Calculated properties

H interstitial near the amorphous Al$_2$O$_3$/amorphous SiO$_2$ interface (1.5 Å into the amorphous Al2O3 from interface 1, bonded to 1 O at charge +1, bonded to 2 Al at charge -1) was studied in DFT-HSE06 (remark: one site in one model; a metastable level; the H stays a proton, with its electrons on the stack's own atoms; its depth differs with its charge; this method missed its lab check), where its +1/0 CTL referenced to the VBM of amorphous Al$_2$O$_3$ equals 5.37 eV, its (+1/0) charge transition level below the CBM of amorphous Al$_2$O$_3$ equals 0.07 eV, its +1/0 CTL referenced to the VBM of amorphous SiO$_2$ equals 5.89 eV, its (+1/0) charge transition level below the CBM of amorphous SiO$_2$ equals 1.58 eV, its 0/-1 CTL referenced to the VBM of amorphous Al$_2$O$_3$ equals 2.24 eV and its (0/-1) charge transition level below the CBM of amorphous Al$_2$O$_3$ equals 3.20 eV.